Computed values

Crystal & System & Method & Remark & Isotropic ⁹⁵Mo hyperfine coupling a [MHz] & Axial ⁹⁵Mo hyperfine coupling b (A∥ = a + 2b) [MHz] \\
\hline
m-HfO2 & Mo replacing Hf (MoHf), charge -1, spin 3/2, about C1 symmetry, nucleus: Mo with 6 O at 2.02 to 2.24 Å, part of the defect and with the most spin & HSE & transition-metal guests' couplings missed their lab check; the orbital term is left out, and may be large & 94.4 & -2.12 \\